We ran r2SCAN+rVV10 on PtCa4 (#64) and found that its real part of the relative permittivity at 633 nm is -8.1 and its imaginary permittivity ε″ at 633 nm is 6.7.

When BeLiNaF4 (#62) is calculated with HSE, the calculated E_gap is 9.97 eV.

We ran r²SCAN on AlScSr2S5 (#36) and found that its abs(CQ) for Al is 5.52 MHz and its highest Al NQR frequency is 1.51 MHz.

When FeNa2Cl4 (#55) is calculated with r2SCAN+U, the average Bader charge of Na is 0.89 e, the average Bader charge of Fe is 1.37 e and the average Bader charge of Cl is -0.79 e.